{"formula": "bare (110) face of tungsten", "case": "(cyclopentadienyl)tris(dimethylamido)hafnium adsorbed on a full inhibitor layer of butyltrihydroxysilane (bound by Si(nBu)(OH)3 → SiC4H11O3* + ½ H2; 5.4 per nm²), less one molecule per cell,, A = 1.48 nm² per cell", "xc": "transition-state theory on rev-vdW-DF2//r2SCAN+rVV10", "remark": "not checked against measurements; the reference layer relaxed to a lower form; with estimated vibrations", "log10 of the rate constant of molecular desorption in s⁻¹ (150 °C)": 12.5}
{"formula": "a-Al₂O₃ with an OH site density of 7.2 sites/nm²", "case": "MoF6 adsorbed on a full inhibitor layer of acetic acid (bound by AcOH + OH* → C2H3O2* + H2O; 5.4 per nm²), 1.11 nm² slab cell, gas phase at 10 Pa", "xc": "transition-state theory on HSE06-D3(BJ)//r2SCAN+rVV10", "remark": "not checked against measurements; one patch of a glass that a learned potential made; the inhibitors move aside, over an unknown barrier; the reference layer relaxed to a lower form; the slab has a lower form; with estimated vibrations", "log10 of the equilibrium fractional coverage by the intact molecule, ignoring reactions (400 °C)": -11.5}
{"formula": "amorphous SiO2 with 4.1 OH per nm²", "case": "reaction C2F3O2* + H2O → CF3COOH + OH* at a full inhibitor layer of CF3COOH (bound by CF3COOH + OH* → C2O2F3* + H2O; 3.4 per nm²), 1.45 nm² cell, gas at 10 Pa", "xc": "transition-state theory on optB88-vdW//r2SCAN+rVV10", "remark": "r2SCAN+rVV10 missed its lab check on layers' densities and losses; an unconfirmed saddle; one patch of a glass that a learned potential made; the loss may only thin the layer; the slab has a lower form; with estimated vibrations", "log10 of the net rate per site in s⁻¹, ignoring competing reactions (150 °C)": -0.3, "log10 of the net rate per site in s⁻¹, ignoring competing reactions (250 °C)": 0.4, "log10 of the net rate per site in s⁻¹, ignoring competing reactions (350 °C)": 0.9, "log10 of the net rate per site in s⁻¹, ignoring competing reactions (450 °C)": 1.3}
{"formula": "bare Ru(0001)", "case": "reaction Ru(acac)2(CO)2 → Ru(acac)2(CO)* + CO* (Ru(acac)2(CO)2 = bis(acetylacetonato)dicarbonylruthenium) at a full inhibitor layer of bis(dimethylamino)dimethylsilane (bound by SiMe2(NMe2)2 → SiC6H17N2* + ½ H2; 1.9 per nm²), 1.57 nm² cell, gas at 10 Pa", "xc": "transition-state theory on optB88-vdW//r2SCAN+rVV10", "remark": "not checked against measurements; from a constrained structure, not a true saddle; the inhibitors move aside, over an unknown barrier; the top may be a constrained point on the way into the layer; the top may be too high; with estimated vibrations", "Arrhenius activation energy of the reaction from the adsorbed state (250 °C) [eV]": 1.86, "log10 of the rate constant of the reaction from the adsorbed state in s⁻¹ (250 °C)": -6.2, "log10 of the reverse rate constant in s⁻¹ (250 °C)": -0.7, "log10 of the reaction probability per collision (250 °C)": -16.7}
{"formula": "NH/TiN(111) (1 ML, adsorbed at the next-layer N sites)", "case": "reaction N-H* + Hf(NEtMe)4 → N-Hf(NEtMe)3* + HNEtMe (Hf(NEtMe)4 = tetrakis(ethylmethylamido)hafnium), 1.47 nm² slab cell, gas phase at 10 Pa", "xc": "transition-state theory on optB88-vdW//r2SCAN+rVV10", "remark": "r2SCAN+rVV10 missed its lab check on sticking probabilities; from a constrained structure, not a true saddle; with estimated vibrations", "log10 of the net rate per site in s⁻¹, ignoring competing reactions (150 °C)": -7.9, "log10 of the net rate per site in s⁻¹, ignoring competing reactions (250 °C)": -7.8, "log10 of the net rate per site in s⁻¹, ignoring competing reactions (350 °C)": -7.7, "log10 of the net rate per site in s⁻¹, ignoring competing reactions (450 °C)": -7.6}
{"formula": "hydroxyl-covered wurtzite ZnO(0001) (bridging OH coverage 5.6 nm⁻²)", "case": "reaction Ru(EtCp)2 → Ru(EtCp)* + EtCp* (Ru(EtCp)2 = bis(ethylcyclopentadienyl)ruthenium), A = 1.08 nm² per cell", "xc": "HSE06-D3(BJ)//r2SCAN+rVV10", "remark": "not checked against measurements; the polar slab has an unscreened field", "reaction energy (from the separated reactants to the adsorbed products) [eV]": -0.83}
{"formula": "bare Co(0001)", "case": "reaction Mo(PhEt)2 → C16H19Mo* + H* (by C-H scission; Mo(PhEt)2 = bis(ethylbenzene)molybdenum), 1.47 nm² cell", "xc": "rev-vdW-DF2//r2SCAN+rVV10", "remark": "r2SCAN+rVV10 missed its lab check on barriers; a higher saddle may lie on the way; a lower path may exist; the adsorbed molecule has a nearly broken bond", "activation barrier (from the adsorbed state) [eV]": 0.46}
{"formula": "θ-TaN(0001), with a full layer of NH in the places of the next N", "case": "MoCl5 adsorbed, 0.89 nm² cell", "xc": "transition-state theory on r2SCAN+rVV10", "remark": "not checked against measurements; crowded by its periodic images; includes a change of the surface's moments; the adsorbed molecule is an ion", "Arrhenius activation energy of molecular desorption (250 °C) [eV]": 2.04, "log10 of the prefactor of molecular desorption in s⁻¹ (250 °C)": 16.9, "log10 of the rate constant of molecular desorption in s⁻¹ (150 °C)": -7.4, "log10 of the rate constant of molecular desorption in s⁻¹ (250 °C)": -2.7, "log10 of the rate constant of molecular desorption in s⁻¹ (350 °C)": 0.4, "log10 of the rate constant of molecular desorption in s⁻¹ (450 °C)": 2.6}
{"formula": "a-HfO₂ with an OH site density of 6.7 sites/nm²", "case": "HfCl4 adsorbed on a full inhibitor layer of butanoic acid (bound by nPrCOOH + OH* → C4H7O2* + H2O; 5.0 per nm²), A = 1.19 nm² per cell", "xc": "HSE06-D3(BJ)//r2SCAN+rVV10", "remark": "not checked against measurements; one patch of a glass that a learned potential made", "molecular adsorption energy (negative if bound) [eV]": -0.55}
{"formula": "bare C54-TiSi2(001)", "case": "H2 adsorbed on a full inhibitor layer of ethanol (bound by EtOH → C2H5O* + H*; 5.1 per nm²), 1.57 nm² cell", "xc": "transition-state theory on optB88-vdW//r2SCAN+rVV10", "remark": "r2SCAN+rVV10 missed its lab check on layers' densities and losses; the reference surface relaxed to a lower form; the slab has a lower form", "log10 of the rate constant of molecular desorption in s⁻¹ (150 °C)": 11.4, "log10 of the rate constant of molecular desorption in s⁻¹ (250 °C)": 11.3, "log10 of the rate constant of molecular desorption in s⁻¹ (350 °C)": 11.3, "log10 of the rate constant of molecular desorption in s⁻¹ (450 °C)": 11.2}
{"formula": "W(110) surface with a (2×1) half layer of O in threefold sites versus amorphous HfO₂ having 6.7 OH per nm²", "case": "initial uptake of MoO2Cl2 with no inhibitor, precursor partial pressure 10 Pa", "xc": "transition-state theory on optB88-vdW//r2SCAN+rVV10 (no better than guessing on published processes)", "remark": "r2SCAN+rVV10 missed its lab check on sticking probabilities; first steps on ideal surfaces, not a film's selectivity; one patch of a glass that a learned potential made; this approach missed its lab check on selectivity", "log10 of the uptake rate on O-covered W over that on HfO2 (250 °C)": 0.0}
{"formula": "OH-terminated 4H-SiC(0001) (one OH per surface Si atom)", "case": "reaction O-H* + HfCp(NMe2)3 → O-Hf(NMe2)3* + CpH (HfCp(NMe2)3 = (cyclopentadienyl)tris(dimethylamido)hafnium), 0.98 nm² slab cell, gas phase at 10 Pa", "xc": "transition-state theory on HSE06-D3(BJ)//r2SCAN+rVV10", "remark": "r2SCAN+rVV10 missed its lab check on sticking probabilities; on the hexagonally stacked one of this polytype's two terraces; other bonds change too; the saddle may be that of another motion; with estimated vibrations", "log10 of the net rate per site in s⁻¹, ignoring competing reactions (150 °C)": -20.1, "log10 of the net rate per site in s⁻¹, ignoring competing reactions (250 °C)": -17.0, "log10 of the net rate per site in s⁻¹, ignoring competing reactions (350 °C)": -14.9, "log10 of the net rate per site in s⁻¹, ignoring competing reactions (450 °C)": -13.3}
{"formula": "bare (010) surface plane of NiSi (Pnma indexing, shortest cell edge along b)", "case": "reaction MoCl5 → MoCl4* + Cl* at a full inhibitor layer of butanethiol (bound by BuSH → C4H9S* + H*; 4.4 per nm²), less one molecule per cell,, A = 1.13 nm² per cell", "xc": "r2SCAN+rVV10", "remark": "an unconfirmed saddle; the reference layer relaxed to a lower form; the slab has a lower form", "Bader charge of the reacting Mo atom at the transition state [e]": 1.68, "Bader charge of the reacting Cl atom at the transition state [e]": -0.57}
{"formula": "bare (111) face of rhodium", "case": "reaction C4H9S* → C4H8 + SH* at a full inhibitor layer of butanethiol (bound by BuSH → C4H9S* + ½ H2; 7.0 per nm²), A = 0.99 nm² per cell", "xc": "transition-state theory on optB88-vdW//r2SCAN+rVV10", "remark": "r2SCAN+rVV10 missed its lab check on layers' densities and losses; a higher saddle may lie on the way; a lower path may exist; its electronic state is in doubt; r2SCAN+rVV10's magnetism here may be an artefact; the loss may only thin the layer; with estimated vibrations", "log10 of the net rate per site in s⁻¹, ignoring competing reactions (150 °C)": -14.0, "log10 of the net rate per site in s⁻¹, ignoring competing reactions (250 °C)": -8.9, "log10 of the net rate per site in s⁻¹, ignoring competing reactions (350 °C)": -5.4, "log10 of the net rate per site in s⁻¹, ignoring competing reactions (450 °C)": -2.9}
{"formula": "Si₀.₅Ge₀.₅(100)-(2×1) bearing one H on each dimer atom, paired against amorphous SiO₂ with an OH coverage of 4.1 nm⁻²", "case": "initial uptake of (tert-butyl)phosphine with no inhibitor, precursor partial pressure 10 Pa", "xc": "transition-state theory on optB88-vdW//r2SCAN+rVV10 (no better than guessing on published processes)", "remark": "r2SCAN+rVV10 missed its lab check on sticking probabilities; first steps on ideal surfaces, not a film's selectivity; one patch of a glass that a learned potential made; the limits are for a further step that takes 1 s or no time; the slab has a lower form; this approach missed its lab check on selectivity; uptake on SiO2 may be too low", "lower limit of log10 of the uptake rate on H-terminated SiGe over that on SiO2 (400 °C)": 3.6, "lower limit of log10 of the uptake rate on H-terminated SiGe over that on SiO2 (500 °C)": 2.5, "lower limit of log10 of the uptake rate on H-terminated SiGe over that on SiO2 (600 °C)": 3.3, "upper limit of log10 of the uptake rate on H-terminated SiGe over that on SiO2 (400 °C)": 11.2, "upper limit of log10 of the uptake rate on H-terminated SiGe over that on SiO2 (500 °C)": 9.9, "upper limit of log10 of the uptake rate on H-terminated SiGe over that on SiO2 (600 °C)": 8.9}
{"formula": "bare (111) face of copper", "case": "reaction CoCp(CO)2 → Co(C5H5)(CO)* + CO* (CoCp(CO)2 = dicarbonyl(cyclopentadienyl)cobalt), A = 0.88 nm² per cell", "xc": "r2SCAN+rVV10", "remark": "a structure isn't fully relaxed", "Bader charge of the reacting Cu atom at the transition state [e]": 0.15, "Bader charge of the reacting Co atom at the transition state [e]": 0.56, "Bader charge of the reacting C atom at the transition state [e]": 0.79}
{"formula": "Si(100)-(2×1) surface with one NH₂ and one H per dimer and all NH₂ groups aligned on one side of the row", "case": "reaction N-H* + HfCp(NMe2)3 → N-Hf(C5H5)(NMe2)2* + HNMe2 (HfCp(NMe2)3 = (cyclopentadienyl)tris(dimethylamido)hafnium), A = 1.18 nm² per cell", "xc": "ωB97M-V//r2SCAN+rVV10", "remark": "r2SCAN+rVV10 missed its lab check on barriers", "activation barrier (from the adsorbed state) [eV]": 0.60, "transition-state energy (relative to the separated reactants) [eV]": -0.27}
{"formula": "bare (111) face of platinum", "case": "reaction Ru(cymene)(chd) → C16H21Ru* + H* (by C-H scission; Ru(cymene)(chd) = (1,3-cyclohexadiene)(p-cymene)ruthenium), 1.07 nm² slab cell, gas phase at 10 Pa", "xc": "transition-state theory on rev-vdW-DF2//r2SCAN+rVV10", "remark": "this method missed its lab check on sticking probabilities; a higher saddle may lie on the way; crowded by its periodic images; its electronic state is in doubt; the adsorbed molecule has a nearly broken bond", "Arrhenius activation energy of the reaction from the adsorbed state (250 °C) [eV]": 0.84, "log10 of the rate constant of the reaction from the adsorbed state in s⁻¹ (250 °C)": 4.5}
{"formula": "amorphous MoO3 with 4.1 OH per nm² (a model of molybdenum's native oxide)", "case": "H2 adsorbed on a full inhibitor layer of butylphosphonic acid (bound by BuPO3H2 + OH* → PC4H10O3* + H2O; 3.4 per nm²), 1.46 nm² cell", "xc": "r2SCAN+rVV10", "remark": "one patch of a glass that a learned potential made; the reference surface relaxed to a lower form", "shortest distance from the molecule's H to the surface's O [Å]": 2.61, "net Bader charge of the adsorbed molecule [e]": 0.00}
{"formula": "Mo(110) with a (2×1) array of threefold-coordinated O adatoms at a coverage of 0.5 ML", "case": "reaction HfCl4 → HfCl3* + Cl* at a full inhibitor layer of aniline (bound by aniline → C6H6N* + ½ H2; 3.9 per nm²), less one molecule per cell,, A = 1.82 nm² per cell", "xc": "r2SCAN+rVV10", "remark": "not checked against measurements", "reaction energy (from the separated reactants to the adsorbed products) [eV]": -1.24}
{"formula": "amorphous Si₃N₄, surface groups: 4.3 NH₂/nm² + 4.3 NH/nm²", "case": "reaction N-H* + HfCl4 → N-HfCl3* + HCl at a full inhibitor layer of pinacolborane (bound by HBpin + H* → BC6H12O2* + H2; 1.7 per nm²), 1.16 nm² slab cell, gas phase at 10 Pa", "xc": "transition-state theory on rev-vdW-DF2//r2SCAN+rVV10", "remark": "not checked against measurements; an unconfirmed saddle; its edge-sharing tetrahedra may be unusually reactive; one patch of a glass that a learned potential made; the slab has a lower form; with estimated vibrations", "Arrhenius activation energy of the reaction from the adsorbed state (250 °C) [eV]": 1.16, "log10 of the rate constant of the reaction from the adsorbed state in s⁻¹ (250 °C)": 2.0, "log10 of the reverse rate constant in s⁻¹ (250 °C)": 10.0, "log10 of the reaction probability per collision (250 °C)": -3.6}
{"formula": "a-TiO₂ at 4.1 OH nm⁻² with surface-bound O-MoO₂(acac)* from the MoO₂(acac)2 + O-H* ligand-exchange step with Hacac elimination", "case": "reaction MoO2(acac)* + H2 → MoHO(OH)(acac)*, 1.46 nm² slab cell, gas phase at 10 Pa", "xc": "transition-state theory on r2SCAN+rVV10", "remark": "not checked against measurements; one patch of a glass that a learned potential made; the precursor's own reaction is doubtful; the product can fall back, so it assumes a further step that takes 1 s; with estimated vibrations", "log10 of the net rate per site in s⁻¹, ignoring competing reactions (150 °C)": -20.4, "log10 of the net rate per site in s⁻¹, ignoring competing reactions (250 °C)": -18.6, "log10 of the net rate per site in s⁻¹, ignoring competing reactions (350 °C)": -17.4, "log10 of the net rate per site in s⁻¹, ignoring competing reactions (450 °C)": -16.5}
{"formula": "disordered RuO2 layer on Ru(0001), with 3.8 OH per nm² (a model of ruthenium's native oxide)", "case": "reaction C2H3O2* → CH3* + CO2 at a full inhibitor layer of acetic acid (bound by AcOH + OH* → C2H3O2* + H2O; 3.8 per nm²), 1.57 nm² cell", "xc": "transition-state theory on r2SCAN+rVV10", "remark": "this method missed its lab check on layers' densities and losses; a higher saddle may lie on the way; a structure isn't fully relaxed; faster ways of decomposing weren't searched; its electronic state is in doubt; one patch of a glass that a learned potential made; the loss may only thin the layer", "log10 of the net rate per site in s⁻¹, ignoring competing reactions (150 °C)": -12.8, "log10 of the net rate per site in s⁻¹, ignoring competing reactions (250 °C)": -7.7, "log10 of the net rate per site in s⁻¹, ignoring competing reactions (350 °C)": -4.3, "log10 of the net rate per site in s⁻¹, ignoring competing reactions (450 °C)": -1.8}
{"formula": "wurtzite CoO(0001) with 5.7 bridging OH per nm² (a model of cobalt's native oxide), carrying the product of O-H* + Mo(NtBu)2(NMe2)2 → O-Mo(NtBu)2(NMe2)* + HNMe2", "case": "H2 adsorbed, A = 1.40 nm² per cell", "xc": "optB88-vdW//r2SCAN+rVV10", "remark": "not checked against measurements; the reference surface relaxed to a lower form; this method nearly closes the oxide's gap", "molecular adsorption energy (negative if bound) [eV]": -0.09}
{"formula": "a-InGaZnO₄ with an OH site density of 6.9 sites/nm²", "case": "reaction O-H* + Ru(tmm)(CO)3 → O-Ru(CO)3(tmm·H)* (Ru(tmm)(CO)3 = tricarbonyl(trimethylenemethane)ruthenium) at a full inhibitor layer of aniline (bound by aniline + OH* → C6H6N* + H2O; 4.3 per nm²), 1.16 nm² slab cell, gas phase at 10 Pa", "xc": "transition-state theory on rev-vdW-DF2//r2SCAN+rVV10", "remark": "not checked against measurements; from a constrained structure, not a true saddle; one patch of a glass that a learned potential made; the final products' energy is unknown; the slab has a lower form; with estimated vibrations", "log10 of the net rate per site in s⁻¹, ignoring competing reactions (150 °C)": -39.7, "log10 of the net rate per site in s⁻¹, ignoring competing reactions (250 °C)": -32.3, "log10 of the net rate per site in s⁻¹, ignoring competing reactions (350 °C)": -27.2}
{"formula": "hydroxylated rutile SnO₂(110), with 4.7 terminal OH and 4.7 bridging OH per nm²", "case": "MoO2Cl2 adsorbed, 1.29 nm² slab cell, gas phase at 10 Pa", "xc": "transition-state theory on rev-vdW-DF2//r2SCAN+rVV10", "remark": "not checked against measurements; sensitive to the slab's thickness", "log10 of the equilibrium fractional coverage by the intact molecule, ignoring reactions (250 °C)": -7.9}